ZnCu2SiTeSe3 (space group P1, no. 1) | r2SCAN | net spin moment 0.00 μ_B/atom
SnZnTl2S4 (space group I-42m, no. 121) | HSE06 | theoretical VBM–CBM gap 1.27 eV
SnInFe14 (space group P4/mmm, no. 123) | r2SCAN | cell volume per atom 13.0 Å³/atom
MnSr2As2 (space group Ibam, no. 72) | r2SCAN+rVV10 | ΔHf -1.19 eV atom⁻¹
PdAs2 (space group Pnnm, no. 58) | r2SCAN | ΔHf -0.32 eV atom⁻¹
Ca2In2O5 (space group Pnma) | the study of doping limits (r2SCAN, against HSE06's band edges) | n-type pinning energy below the CBM -0.27 eV | E_pin(p-type) − E_VBM 0.99 eV
ZnLi2SiTe4 (space group I-42m, no. 121) | r2SCAN+rVV10 (remark: with most of the surface rearranged) | elongation of the Wulff shape 1.09 | flatness of the Wulff construction 1 | area fraction of the dominant facet family in the Wulff shape 55 % | average surface energy of the equilibrium crystal shape 0.43 J/m² | E_f of a 5 nm nanoparticle -0.488 eV atom⁻¹ | particle sphericity from the Wulff construction 0.95
NiRhSn4 (space group P4/mmm), (101) surface, no spin | r2SCAN | work function 4.37 eV
BiLiO2 (space group P4/nmm, no. 129) | vdW-DF3-opt2 | crystal density 7.39 g/cc | E_compound − E_competing phases 40 meV atom⁻¹
AlGaRaSe4 (space group P4/nbm, no. 125) | r2SCAN+rVV10, without spin-orbit coupling, averaged at 300 K, over all directions | average effective mass of holes 1.08 mₑ
NaZnAs (space group P4/nmm) | r2SCAN | cell volume per atom 20.2 Å³/atom
Au2Bi3 (space group P63/mmc), (10-10) surface | r2SCAN | H adsorption energy (r2SCAN) 0.27 eV | ΔE_ads(OOH) at the r²SCAN level 3.437 eV | E_ads(H) − E_ads(OOH) (r²SCAN) -3.17 eV